Simulation summary

We ran r2SCAN+U on Ruddlesden-Popper Sr3Mn2O7 and found that its average self-force constant of Sr is 134 N/m, its average self-force constant of Mn is 366 N/m and its average self-force constant of O is 169 N/m.
When PrSbO4 in No. 14 is calculated with r2SCAN meta-GGA, the average self-force constant of Pr is 217 N/m, the average self-force constant of Sb is 548 N/m and the average self-force constant of O is 211 N/m.
We ran r2SCAN meta-GGA on Hf3ZrO8 in No. 2 and found that its average self-force constant of Hf is 376 N/m, its average self-force constant of Zr is 370 N/m and its average self-force constant of O is 227 N/m.
When Hg2ZnSe3 in No. 9 is calculated with r2SCAN+rVV10, the average self-force constant of Hg is 69 N/m, the average self-force constant of Zn is 94 N/m and the average self-force constant of Se is 120 N/m.
We ran r2SCAN meta-GGA on KGdP4O12 in No. 15 and found that its average self-force constant of K is 30 N/m, its average self-force constant of Gd is 215 N/m, its average self-force constant of P is 1034 N/m and its average self-force constant of O is 387 N/m.
We ran r2SCAN meta-GGA on Ca3SnH2 in Cmcm and found that its average self-force constant of Ca is 78 N/m, its average self-force constant of Sn is 59 N/m and its average self-force constant of H is 58 N/m.
When antifluorite Rh2As is calculated with r2SCAN meta-GGA, the average self-force constant of Rh is 193 N/m and the average self-force constant of As is 212 N/m.
We ran r2SCAN meta-GGA on SnNbS2 in No. 194 and found that its average self-force constant of Sn is 34 N/m, its average self-force constant of Nb is 306 N/m and its average self-force constant of S is 177 N/m.
When CaCoN3 in No. 12 is calculated with r2SCAN meta-GGA, the average self-force constant of Ca is 107 N/m, the average self-force constant of Co is 385 N/m and the average self-force constant of N is 475 N/m.
We ran r2SCAN meta-GGA on buetschliite (K2Ca(CO3)2) and found that its average self-force constant of K is 45 N/m, its average self-force constant of Ca is 153 N/m, its average self-force constant of C is 881 N/m and its average self-force constant of O is 375 N/m.
When C2H7NS in No. 9 is calculated with r2SCAN+rVV10, the average self-force constant of C is 759 N/m, the average self-force constant of H is 221 N/m, the average self-force constant of N is 863 N/m and the average self-force constant of S is 165 N/m.
We ran r2SCAN meta-GGA on AgPS3 in No. 12 and found that its average self-force constant of Ag is 34 N/m, its average self-force constant of P is 351 N/m and its average self-force constant of S is 153 N/m.